DFT results

| Compound | Method | In Hirshfeld charge (first product) [e] | r(H–Cl) for the bond formed in the second product [Å] | MBO(H–Cl) for the new bond in the second product |
|---|---|---|---|---|
| the gas-phase abstraction InCl3 + H → InCl2 + HCl | ωB97X-D3(BJ) | 0.52 | 1.28 | 0.99 |